DFT results

## Zr4O (R-3), neutral Zr vacancy (14-fold site), 30-atom cell
GGA-PBEsol results
DOS within ~0.4 eV of E_F: 0.792 states/eV per atom

## Ru₃Sn₂S₂ (R3̄m), neutral Hᵢ defect, 28 atoms/cell
r²SCAN results
DOS within ~0.4 eV of E_F: 0.739 states/eV per atom

## Ti₂WNb₂C₅ (R3m), neutral V_{C} defect (next to 6 Nb), 40 atoms/cell
r²SCAN results
DOS within ~0.4 eV of E_F: 0.307 states/eV per atom

## MoCu3RuNi3 (Pmm2)
r2SCAN+rVV10 results
DOS within ~0.4 eV of E_F: 1.072 states/eV per atom
alloy formation enthalpy from the Pmm2 parent compounds MoRu₄Ni₃ and MoCu₄Ni₃: 75.92 meV/atom

## CrNi₃ (P4/mmm)
GGA-PBEsol results
DOS within ~0.4 eV of E_F: 1.458 states/eV per atom

## V2Ni9Ga (P4/mmm), Zn substituting for Ga, 1 in 4
r²SCAN results
DOS within ~0.4 eV of E_F: 0.831 states/eV per atom
spin polarisation near the Fermi level: 26.72 %
largest on-site spin moment: 0.376 Bohr magnetons

## CsSnSb (C2/m), neutral Sb vacancy, 36-atom cell
HSEsol results
DOS within ~0.4 eV of E_F: 0.147 states/eV per atom

## Fe5Si3 (P63/mcm)
r²SCAN results
DOS within ~0.4 eV of E_F: 0.707 states/eV per atom
spin polarisation near the Fermi level: -61.78 %
largest on-site spin moment: 2.292 Bohr magnetons
measured: ordered moment = 1.05 μB (D8_8 (Mn5Si3 type), for Fe, 0 K, 4d site)

## Ti₂Rh₅Si (Pbam), Ta_{Ti} defect, 12.5% Ta substitution
HSE results
DOS within ~0.4 eV of E_F: 0.273 states/eV per atom

## PdGeSe4 (P-1)
HSE06+D3(BJ) results
DOS within ~0.4 eV of E_F: 0.157 states/eV per atom

## ordered TiTa₀.₅Nb₀.₅C₂ (Pmm2)
HSE12s results
DOS within ~0.4 eV of E_F: 0.237 states/eV per atom

## Pt₂AuTe₃ (P3̄m1)
optB88-vdW results
DOS within ~0.4 eV of E_F: 0.408 states/eV per atom